Task: estimate the PBEsol result for AgAsSe [No. 164].
Answer: Drude plasma energy ħω_p averaged over directions 2.731 eV, Drude plasma frequency for light polarized in the basal plane 3.056 eV, Drude plasma energy ħω_p along the c axis 1.921 eV, direction-averaged ρλ 27.54 10⁻¹⁶ Ω m², in-plane ρ_0 × λ (⊥ c) 23.38 10⁻¹⁶ Ω m² and ρ × λ parallel to the c axis 42.74 10⁻¹⁶ Ω m²

Q: What does r2SCAN give for TiAu5 [No. 189]?
A: The Drude plasma energy ħω_p averaged over directions is 4.548 eV, the Drude plasma frequency for light polarized in the basal plane is 4.431 eV, the Drude plasma energy ħω_p along the c axis is 4.774 eV, the direction-averaged ρλ is 11.44 10⁻¹⁶ Ω m², the in-plane ρ_0 × λ (⊥ c) is 12.72 10⁻¹⁶ Ω m² and the ρ × λ parallel to the c axis is 9.533 10⁻¹⁶ Ω m².

Q: What does r2SCAN give for MgInCu [P4/nmm]?
A: The Drude plasma energy ħω_p averaged over directions is 8.295 eV, the Drude plasma frequency for light polarized in the basal plane is 8.689 eV, the Drude plasma energy ħω_p along the c axis is 7.445 eV, the direction-averaged ρλ is 8.816 10⁻¹⁶ Ω m², the in-plane ρ_0 × λ (⊥ c) is 8.312 10⁻¹⁶ Ω m² and the ρ × λ parallel to the c axis is 10.03 10⁻¹⁶ Ω m².

Task: estimate the r2SCAN result for In2GaTe2Se [No. 164] (under biaxial strain of +3% in the (11-20) plane, other dimensions fixed).
Answer: Drude plasma energy ħω_p averaged over directions 4.917 eV, direction-averaged ρλ 15.80 10⁻¹⁶ Ω m², E(ε) − E(0) 15.21 meV atom⁻¹ and mean biaxial stress (tension positive) 2.821 GPa

Q: What does PBEsol give for NiRh2Zn3 [P4/mmm] (on the lattice of NiAu2Zn3) (remark: doubtful)?
A: The Drude plasma energy ħω_p averaged over directions is 4.951 eV and the Drude plasma frequency for light polarized in the basal plane is 5.221 eV.

Task: estimate the r2SCAN result for Si3C [No. 156] (under an applied pressure of 15 GPa) (remark: doubtful).
Answer: Drude plasma energy ħω_p averaged over directions 5.276 eV, Drude plasma frequency for light polarized in the basal plane 5.780 eV, Drude plasma energy ħω_p along the c axis 4.085 eV, direction-averaged ρλ 13.72 10⁻¹⁶ Ω m², in-plane ρ_0 × λ (⊥ c) 11.95 10⁻¹⁶ Ω m² and ρ × λ parallel to the c axis 19.51 10⁻¹⁶ Ω m²

Task: estimate the PBEsol result for CuIn4 [No. 221].
Answer: Drude plasma energy ħω_p averaged over directions 7.169 eV and direction-averaged ρλ 10.76 10⁻¹⁶ Ω m²

Task: estimate the PBEsol result for Zn2Al [No. 164].
Answer: Drude plasma energy ħω_p averaged over directions 9.187 eV, Drude plasma frequency for light polarized in the basal plane 9.764 eV, Drude plasma energy ħω_p along the c axis 7.907 eV and in-plane ρ_0 × λ (⊥ c) 7.574 10⁻¹⁶ Ω m²